First-principles data

With HSE06, we obtain for TaRu2Co (space group Pmm2, no. 25) an E_f of -0.08 eV/atom.

With r²SCAN, we obtain for IrCo4Ni3 (space group P3m1, no. 156) an E_f of 0.05 eV/atom.

With PBEsol, we obtain for BaFeTeO6 (space group P312, no. 149) an E_f of -1.74 eV/atom.

Calculations on Mn3Fe2Pt (space group P3m1, no. 156) with HSE06 (remark: not the ground state) yield an E_f of 0.00 eV/atom.

With rMS-RPBEl, we obtain for VAu6Zn (space group P4/mmm, no. 123) (remark: doubtful: it includes the strain energy of another functional's geometry) an E_f of -0.10 eV/atom.

With MACE-MPA-0 (machine-learned potential), we obtain for AlW4Mo5 (space group P4/mmm, no. 123) an E_f of -0.03 eV/atom.

Calculations on FeGe4O4 (space group Ibam, no. 72) with rev-vdW-DF2 yield an E_f of -0.86 eV/atom.

Calculations on InGa4Al2As7 (space group R3m, no. 160) with PBEsol yield an E_f of -0.32 eV/atom.